Computed values

Calculations on CuAl5S8 in F-43m with r2SCAN yield a r2SCAN high-frequency relative permittivity of 6.13.

Calculations on orthorhombic BiO4I in Pca21, no. 29 with r2SCAN yield a r2SCAN high-frequency relative permittivity of 5.28.

Calculations on α-Ta2SrO6 with r2SCAN yield a r2SCAN high-frequency relative permittivity of 4.47.

Calculations on Cs2Ca2Be3F12 in P213 with r2SCAN yield a r2SCAN high-frequency relative permittivity of 1.99.

Calculations on tetragonal ordered Ba1.5Sr0.5LuBiO6 in P-4m2, no. 115 with r2SCAN yield a r2SCAN high-frequency relative permittivity of 4.49.

With r2SCAN, we obtain for pyrochlore Lu2Ge2O7 in Fd-3m, no. 227 a r2SCAN high-frequency relative permittivity of 4.10.

With r2SCAN, we obtain for trigonal CdMg2O3 in P-3m1, no. 164 a r2SCAN high-frequency relative permittivity of 3.78.

Calculations on alpha-Bi2O5Se in Aem2, no. 39 with r2SCAN yield a r2SCAN high-frequency relative permittivity of 4.73.

Calculations on rhombohedral InHgPSe in R3m, no. 160 with r2SCAN yield a r2SCAN high-frequency relative permittivity of 11.46.

With r2SCAN, we obtain for monoclinic Al2Zn2S5 in C2, no. 5 a r2SCAN high-frequency relative permittivity of 4.88.

Calculations on Ag2ZnGeTe4 in I-4 with r2SCAN yield a r2SCAN high-frequency relative permittivity of 11.76.

Calculations on Cu2HgSiSe3S in Cm with r2SCAN yield a r2SCAN high-frequency relative permittivity of 10.46.

Calculations on MgCdSe2 in P-4m2 with r2SCAN yield a r2SCAN high-frequency relative permittivity of 5.18.

Calculations on cubic Bi4Cu3La3 in I-43d, no. 220 with r2SCAN yield a r2SCAN high-frequency relative permittivity of 25.43.

Calculations on trigonal GaSrGeH in P3m1, no. 156 with r2SCAN yield a r2SCAN high-frequency relative permittivity of 13.35.

Calculations on tetragonal InCd2CuS4 in I-42m, no. 121 with r2SCAN yield a r2SCAN high-frequency relative permittivity of 7.13.